Computed values

O-site Cl in amorphous In-Zn mixed oxide ([In]:[Zn] = 1:3), O site with Zn–O = 2.02 Å and In–O = 2.11, 2.11, 2.45 Å before defect formation
functional: DD-PBE0
remark: a learned potential made the glass; not checked against measurements; one site in one model
Fermi level, counted upwards from the conduction band minimum, at which the ion takes two electrons and parts into a neutral O vacancy and a distant ion (charge +1): 0.42 eV

[AlF(CH3CH(CH2)CH3)2] adsorbed on NiAl(100) terminated by a layer of Al atoms
functional: RPBE//rev-vdW-DF2
remark: the same calculation in rev-vdW-DF2 missed its lab check; some starts fell apart, so it may be short-lived
adsorption energy E_ads (negative = bound): -0.95 eV
formation energy referenced to solid Al and gas-phase CH4, HF and H2: 4.09 eV

amorphous In-Ga-Zn-O (In:Ga:Zn = 3:1:1), O atom (bonded to 2 In, 1 Ga and 1 Zn; 2.94 Å from the defect) at an O vacancy holding one H (charge -1; as H on metal; the missing O was bonded to 2 In and 2 Zn; nearest metals Zn at 1.7 Å, Zn at 1.9 Å, In at 2.4 Å, Zn at 2.5 Å and Ga at 3.2 Å)
functional: r2SCAN meta-GGA
remark: not checked against measurements; a learned potential made the glass; it may ionize in a larger cell; metals trap two of the electrons, and in HSE06 such forms are almost never as stable as charge +1; includes a lasting rearrangement of the glass; without the cell's charged background, about 0.2 eV higher per unit of positive charge; with the core hole its sign may differ
ΔEB(O 1s, initial state) with respect to the pristine-film O average: 0.60 eV
O 1s binding energy shift in the initial-state approximation, relative to the same atom without the defect: 0.38 eV

a single Fe adatom on bare InAs(110)
functional: r2SCAN+rVV10
remark: this method missed its lab check on metal adatoms; functionals disagree on its spin; one such structure, met by chance
adsorption energy of the atom from vacuum, after it has incorporated into or reconstructed the surface: -3.378 eV

reaction Al(N(CH3)3)* → Al* + N(CH3)3* on Al-terminated D023-ZrAl3(110)
functional: r2SCAN+rVV10//rev-vdW-DF2
remark: the same calculation in rev-vdW-DF2 missed its lab check
activation energy from the adsorbed reactant: 0.57 eV

defect complex V_O + 2 H near the heterointerface of an amorphous SiO2 film on amorphous InGaZnO4, within non-crystalline InGaZnO4, 2.2 Å from interface no. 2
functional: TASK
remark: one site in one model; one charge is only metastable; the glass itself may hold the carrier; the passivant doesn't stay bonded at the defect; a nearby site is lower; a lower state of another sort isn't counted; includes a wider rearrangement of the stack; an unsure charge correction; the same calculation in HSE06 missed its lab check
thermodynamic charge-state transition energy (+4/+3) measured from the valence band top of amorphous InGaZnO4: 2.90 eV

MgZnO2 (space group 26, Pmc2₁) with an Ga concentration of 6.6×10²⁰ cm⁻³ on Zn sites (3.12% of them), chemically ordered alloy, periodic neutral impurities, r2SCAN lattice of the undoped host, spin-orbit coupling neglected
functional: LAK on r2SCAN geometries
remark: the same calculation in HSE06 missed its lab check
calculated ΔEg (undoped host, same electron density, jellium background): -0.004 eV
upward shift of the absorption onset energy (pristine host, same electron density, uniform neutralising background): 0.742 eV
electron optical effective mass (undoped host, same electron concentration, jellium background): 0.440 m0
intraband plasma frequency of the pure host at equal electron doping with a homogeneous neutralizing background: 1.44 eV

zinc-blende gallium arsenide (No. 216), nitrogen–gallium defect pair (N_As–Ga_As), charge +1, spin 1/2, about C1 symmetry, nucleus: Ga with 3 As at 2.43 to 2.45 Å and 1 Ga at 2.56 Å, 2.56 Å from the atom with the most spin
functional: PBEsol on HSE06 geometries
spin-up minus spin-down electron count in the atom's Voronoi cell: 0.152 electrons

encounter complex of Mo(CH2CHCHCH2)2 and SiH2Cl2 en route to the oxidative-addition product MoH(CH2CHCHCH2)2(SiHCl2) in the gas phase, spin triplet
functional: ωB97X-D3(BJ)
length of the Si–H bond that is cleaved in the reaction: 1.47 angstrom
Mayer bond order of the Si–H bond broken in the reaction: 0.94
Mo–Si distance (bond formed in the reaction): 3.57 angstrom
Mayer bond order (MBO) of the Mo–Si bond created during the reaction: 0.04
Mo–H distance (bond formed in the reaction): 3.53 angstrom
Mayer bond order (MBO) of the Mo–H bond created during the reaction: 0.00

amorphous In-Ga-Zn-O (In:Ga:Zn = 2:3:1), mean spectrum of 8 random O atoms, melt-quench model no. 1, without defects, 1 eV smearing, energy calibration from the experimental ZnO peak position
functional: r2SCAN with a full core hole
remark: not checked against measurements; a learned potential made the glass
O K-edge peak absorption cross section (single peak): 0.98 Mb

bilayer of BiTeI (Te-Bi-I from the bottom) on BiTeI (I-Bi-Te from the bottom) in AcB AcB stacking, stacking sequence read from the bottom up, capital letters denote anions
functional: r2SCAN+rVV10
remark: not checked against measurements
valence-band maximum (VBM) at Γ vs. vacuum above the slab: -5.735 eV
layer 1 character of the valence-band maximum (bottom layer = 1): 50 %
layer 2 character of the valence-band maximum (bottom layer = 1): 50 %
CBM at Γ vs. vacuum (top surface): -4.359 eV
layer-projected weight of the conduction band minimum (CBM) on layer 1 from the bottom: 50 %
layer-projected weight of the conduction band minimum (CBM) on layer 2 from the bottom: 50 %

wurtzite GaN (P63mc), Fe on Ga's site next to Ge on Ga's site, in its lowest form at each charge
functional: HSE06 hybrid DFT
remark: not checked against measurements
lowest principal value of the force dipole tensor at defect charge q = +1, Fermi level at the top of the valence band (positive when it dilates the crystal): -1.6 eV
middle eigenvalue of the elastic dipole tensor, charge state +1, EF at the valence band maximum (positive for lattice expansion): 0.9 eV
largest principal value of the elastic dipole tensor in charge state +1 with the Fermi level at the VBM (positive for lattice expansion): 1.2 eV